{"compound": "wurtzite aluminum nitride", "system": "Ga–Ge complex (GaAl–GeAl), charge 0, spin 1/2, about Cs symmetry, nucleus: Al with 4 N at 1.89 to 1.91 Å, 2.93 Å from the atom with the most spin, mean of 2 alike", "method": "HSE06", "remark": "this charge is never the stable one; the isotropic part lacks core polarization", "isotropic ²⁷Al HFCC [MHz]": -10.3, "²⁷Al anisotropic hyperfine constant b (A∥ = a + 2b) [MHz]": 1.65}
{"compound": "alpha-alumina", "space_group": "R3̄c", "system": "Ca–Si complex (CaAl–SiAl), charge +1, spin 1/2, about C1 symmetry, nucleus: Al with 6 O at 1.80 to 2.01 Å, 2.0 Å from the atom with the most spin", "method": "DD-PBE0 on HSE06 geometries", "remark": "the isotropic part lacks core polarization", "isotropic ²⁷Al HFCC [MHz]": -15.9, "²⁷Al anisotropic hyperfine constant b (A∥ = a + 2b) [MHz]": 0.52}